Calculated properties

Task: estimate the PBE+D3(BJ) result for Ga₃AlN₄ [Cm, #8].
Answer: energy relative to the Pm order with 38% unlike pairs 0.504 meV/atom

Task: estimate the LDA result for MgZn₃O₄ [Cm, #8] (chemically ordered, Cm).
Answer: energy relative to the Pm order with 38% unlike pairs -0.730 meV/atom